First-principles data

r2SCAN + T-matrix and Boltzmann transport gives an interstitial Na atom ($\mathrm{Na_{i}}$) in β-trisilicon tetranitride (q = +1, without phonon-carrier scattering, orientational average) (remark: this method missed its lab check on dopants that give free carriers; the defect's scattering is probably a little low; this method makes the pure crystal's conductivity far too high; a defect's relative effect may be much too large; rough, as an atom is too loosely held to be harmonic) a defect density required to reduce the lattice thermal conductivity by 10% at 300 K of 2.4e+19 cm^-3 and a defect density required to reduce the lattice thermal conductivity by 50% at 300 K of 3.6e+20 cm^-3.
r²SCAN predicts that an O atom (bonded to 1 In and 2 Ga; 3.79 Å from the defect) at interstitial H (charge -1; as H on metal; nearest metals Ga at 1.7 Å, In at 1.8 Å, Ga at 2.3 Å, In at 2.8 Å and Ga at 3.6 Å) in amorphous In-Ga-O with In:Ga = 1:5 (remark: such values missed their lab check; a learned potential made the glass; usually not the lowest form at this charge) has a ¹⁷O QCC (C_Q) of 6.08 MHz and an EFG asymmetry parameter η of 0.25.
PBEsol ΔSCF on r2SCAN+rVV10 geometries predicts that a surface Hf atom (bonded to 6 O, and to O of the adsorbate; 1.6 Å below the adsorbate-free surface's top heavy atom) beside intact adsorbed RuCpEt(CO)2 on hydroxylated monoclinic HfO2(-111), with 2.3 terminal OH and 2.3 bridging OH per nm² (coverage 0.76 per nm²) (remark: its lab check passed, but had no case like this; its calibration, in a metal, may not carry over; less sure for a transition metal in a compound) has a Hf 4f7/2 BE (vs. E$_{vac}$ of the adsorbate-free surface, one-point calibration to experiment) of 21.25 eV.
r²SCAN gives GaSb:Hg (F-43m, N_Hg = 5.5×10²⁰ cm⁻³, 3.12% of Ga sites) (periodically arranged neutral impurities, cell dimensions from r2SCAN+rVV10 for the undoped crystal, no spin-orbit interaction) (remark: not checked against measurements) an energy of the L-point electron valley measured from the conduction-band edge, without doping of 0.194 eV, a change from undoped to doped in the band-edge-referenced energy of the L conduction valley of 0.000 eV, an energy of the Δ valley (0.81 of the way from Γ to X) above the conduction band minimum in the undoped host of 0.557 eV and a shift in CB valley position relative to E$_C$ after doping, at 0.81 of the distance from the zone center to X of 0.004 eV.
r²SCAN gives Sb solute atom at the Σ9 (221) symmetric tilt grain boundary about the [1$\bar{1}$0] axis in body-centred cubic Mo (0.89 nm² per solute atom) (remark: not checked against measurements) an E(solute at its as-cleaved free-surface site) − E(solute on a substitutional site in bulk Mo) of -2.71 eV.
TASK on r2SCAN geometries predicts that Si-substituted diamond (Fd-3m, Si/(Si+C) = 1.56%, Si content 2.8×10²¹ cm⁻³) (without spin-orbit coupling, periodic arrangement of neutral dopant atoms, undoped bulk r2SCAN cell dimensions) (remark: not checked against measurements) has an electron–dopant coupling strength (RMS matrix element × cell volume, Δk = 0.88 Å⁻¹, 0.00 eV from the CB edge) of 24 eV Å³.
PBEsol ΔSCF on r2SCAN+rVV10 geometries gives a C atom (in C4H12NSi; bonded to 3 H and N; one of 2 alike) of the adsorbed product of the step O-H* + SiMe2(NMe2)2 → O-SiMe2(NMe2)* + HNMe2 on amorphous SiO$_2$ surface with OH at an areal density of 4.1 nm⁻² (adsorbed at an areal density of 0.69/nm²) (remark: not checked against measurements; one small patch, and a learned potential made the glass; the surface is metastable, as it has a lower form; the product may have lower forms) a C 1s XPS chemical shift vs. C bonded to 3 H and one N in gas-phase BDMADMS of 0.16 eV.
r2SCAN+rVV10 predicts that rock salt ZnO with Zr on 4.17% of the cation sites and compensating vacancies on 4.17% of the cation sites (stress-free, one quasi-random Zn44Zr2O48 cell) has a cell volume normalized per cation site of 19.38 Å³.
r²SCAN gives an In atom (bonded to 5 O at 2.09 to 2.16 Å) in amorphous phase of In-Ga-Zn-O with 1:4:1 cation stoichiometry (sample 8, generated by quenching, no defect introduced) (remark: such values missed their lab check, which had only other elements; a learned potential made the glass) a ¹¹⁵In quadrupole coupling C_Q (eQV_zz/h) of 120 MHz and an EFG asymmetry parameter η of 0.62.
r2SCAN on r2SCAN+rVV10 geometries gives a Cl atom (bonded to Si, and to Zr of the surface; accepting an H bond from O) of intact adsorbed Si2Cl6 on hydroxyl-covered monoclinic ZrO$_2$($\bar{1}$11) with a bridging OH density of 4.5 × 10¹⁴ cm⁻² (adsorbed at an areal density of 0.75/nm²) (remark: partly dissociated, with a bond stretched by over 18%; a bond of the surface opens) a ground-state Bader charge of Cl of -0.76 e, a Bader charge on Cl in the core-hole state, including the charge of the hole of -0.03 e and an adsorbate Bader electron gain in the core-hole state (overstates charge transfer) of 0.16.
DD-RSH-CAM gives an interstitial F atom ($\mathrm{F_{i}}$) in ordered AlSb$_{0.75}$As$_{0.25}$ (P$\bar{4}$3m) (ordered alloy) (remark: a lower state may be missing; a further charge may be stable; this method missed its lab check) a highest stable charge state of 1 e and a lowest stable charge state of -1 e.
HSE06 on r2SCAN geometries gives a Zn atom (bonded to 4 O at 1.87 to 2.01 Å) in amorphous phase of In-Ga-Zn-O with 1:3:2 cation stoichiometry (sample 8, generated by quenching, no defect introduced) (remark: such values missed their lab check; a learned potential made the glass) a ⁶⁷Zn quadrupole coupling constant (C_Q) of -26.3 MHz.
rev-vdW-DF2 gives CHCHN(ads) → HCN(ads) + CH(ads) on NiSi(010) (Ni–Si termination, axis order b < a < c) (remark: the barrier may be too low, as DFT didn't follow the whole path) a C···C distance in the TS, breaking bond of 2.11 Å, a TS imaginary mode frequency with a frozen slab (absolute value) of 220 cm-1, a net atomic Bader charges summed over the adsorbate in the transition state of -2.38 e and a zero-point energy correction to the forward activation energy of -0.09 eV.
HSE06//r2SCAN+rVV10 predicts that the reaction HF(g) → F(surface) + 1/2 H2(g) on initially clean GaAs(110) after adsorption of 17.7 F atoms per nm² (A = 1.35 nm² per surface cell) (remark: r2SCAN+rVV10 missed its lab check on metals; a rebuilt layer, which a real surface needn't reach) has a mean ΔE$_{rxn}$ from zero up to this coverage of -0.35 eV.
LAK on r2SCAN geometries predicts that AlN (P63mc) with Pb on 2.78% of the Al sites (1.3×10²¹ cm⁻³) (periodic array of neutral dopants, at the undoped r2SCAN lattice, no spin-orbit coupling) (remark: not checked against measurements) has a calculated majority-channel Pb s gap-level centroid, E − E$_{VBM}$ of 2.73 eV, a calculated minimum energy of the majority-spin Pb s impurity band in the band gap, measured from the valence-band edge of 2.57 eV, a calculated highest energy of the majority-spin Pb s-like gap state above the top of the valence band of 2.81 eV, a filling of the majority-spin Pb s level in the gap of 100 % and a localisation on Pb of the majority-spin Pb s defect level in the gap of 35 %.
r2SCAN+rVV10 on rescaled rev-vdW-DF2 geometries predicts that diffusion of subsurface F toward the Al-terminated NiAl(100) surface (7 F* per cell, areal density 10.6 nm⁻², weakest-binding F emerging from its minimum-energy site ≤ 2.15 Å deep to its minimum-energy surface site, other F* staying adsorbed) (remark: not checked against measurements; the saddle leads to a state with a displaced host atom; not the effective barrier, as the route passes a lower minimum that would trap the atom) has an energy of the saddle point relative to the starting site, without zero-point energy of 0.07 eV.
rev-vdW-DF2 predicts that the band of the antisymmetric C-H stretch of CH3 bonded to Si (5 modes per cell) at the reacting site after the step SiMe3Cl → SiMe3* + Cl* on bare α-Al2O3(0001) (1.4 nm² cell) (remark: other bonds also changed, which the equation doesn't show; the product may have lower forms) has an average length of the bonds undergoing the stretching vibration of 1.101 Å.
r²SCAN gives an O atom (bonded to 4 In; 3.89 Å from the defect) at an O vacancy holding two H (charge +2; as one H on metal and a hydroxyl; the missing O was bonded to 2 In and 2 Zn; nearest metals Zn at 2.2 Å, In at 2.2 Å, Zn at 2.3 Å, In at 2.6 Å and In at 2.9 Å) in amorphous In-Zn-O with In:Zn = 2:1 (remark: not checked against measurements; a learned potential made the glass; includes a lasting rearrangement of the glass; without the cell's charged background, about 0.2 eV higher per unit of positive charge; with the core hole its sign may differ) an initial-state ΔBE(O 1s) vs. the O mean in the defect-free film of 0.54 eV and an initial-state O 1s core-level binding energy shift relative to the same atom in the defect-free structure of 0.06 eV.
rev-vdW-DF2 gives cyclo[CCHCHCHCH] adsorbed on Si-terminated NiSi2(111) precovered with 15.6 Si per nm² (lateral cell area: 1.15 nm²) (remark: the surface itself rearranges; the layer rearranges into a lower form than its reference) a total net Bader charge summed over the adsorbate atoms of -1.23 e, a ΔΦ$_{ads}$ of -0.63 eV and a highest harmonic wavenumber of the adsorbate of 3131 cm-1.
rev-vdW-DF2//r2SCAN+rVV10 gives the reaction Y(HCOO)2* + F* → Y vacancy + YF(HCOO)2(g) at a top Y atom (originally bonded to 3 O and 3 F) on fluorinated (111)-oriented slab of bixbyite Y$_2$O$_3$ with 3.1 × 10¹⁴ fluorine atoms per cm² (A = 1.94 nm² per surface cell) (remark: not checked against measurements; a state may be metastable) an energy to desorb the etch product of 6.95 eV.
rev-vdW-DF2 predicts that the elementary step CHCHO* + O* → CHCO* + OH* on Rh(100) has a r(C···H) of the scissile bond in the transition structure of 1.47 Å, a H–O distance in the transition state, forming bond of 1.25 Å, a TS imaginary mode frequency with a frozen slab (absolute value) of 1637 cm-1, a net atomic Bader charges summed over the adsorbate in the transition state of -1.16 e and a zero-point energy correction to the forward activation energy of -0.16 eV.
ωB97M-V//r2SCAN+rVV10 gives iPrOH adsorbed on bare rutile TiO2(110) (coverage 0.87 × 10¹⁴ cm⁻², molecular state) (remark: depends on the slab's thickness) an energy of adsorption, negative when adsorption is favorable of -1.55 eV.
r²SCAN predicts that Ba,Nb-codoped polar orthorhombic Hf$_{0.5}$Zr$_{0.5}$O$_2$ (Pca2₁) with 6.25% Ba and 12.5% Nb on the cation sites (fully relaxed, one Hf$_{13}$Zr$_{13}$Nb$_4$Ba$_2$O$_{64}$ SQS, uniform switching through the tetragonal P4_2/nmc structure) (remark: the same calculation in r2SCAN+rVV10 missed its lab check; real films switch at far lower fields) has an intrinsic coercive field for forward switching, from the steepest slope of the energy path of 10.0 MV/cm and a theoretical intrinsic coercivity from the steepest slope of the polarization-reversal path, backward of 11.5 MV/cm.
optB86b-vdW on r2SCAN geometries gives Mn diffusing by the vacancy mechanism in AlSc (Pm$\bar{3}$m) (Sc-substitutional, in a pair with V_Sc, rich limits at Δμ$_i$ = 0 or zero vacancy formation energy, whichever is reached first, without other compounds) (remark: the same calculation in r2SCAN missed its lab check; the whole cell distorts, so it may depend on the cell's size; an upper bound; diffusion in real samples may be far faster) a Sc-rich activation energy for diffusion via equilibrium vacancies of 2.62 eV and an Al-rich activation energy for diffusion via equilibrium vacancies of 1.67 eV.